DFT results

| crystal | system | method | remark | molecular adsorption energy (negative if bound) [eV] |
|---|---|---|---|---|
| OH-covered m-HfO2(-111) (terminal hydroxyls: 2.3 nm⁻², bridging hydroxyls: 2.3 nm⁻²) | MoO2Cl2 adsorbed on a full inhibitor layer of (dimethylamino)trimethylsilane (bound by SiMe3(NMe2) + H* → SiC3H9* + C2H7N; 3.1 per nm²), less one molecule per cell,, slab cell with a surface area of 1.31 nm² | HSE06-D3(BJ)//r²SCAN+rVV10 | not checked against measurements; the reference layer relaxed to a lower form | -2.15 |